Simulation summary

formula & symmetry & system & functional & surface energy [J/m²] \\
\hline
Pb3SSeTe & P3m1 & (11-20) surface, 6.6 Å film & PET-OMAD-S (machine-learned potential) & 0.52 \\
ScGaN2 & P3m1 & (11-20) surface, 5.0 Å film & r2SCAN & 1.61 \\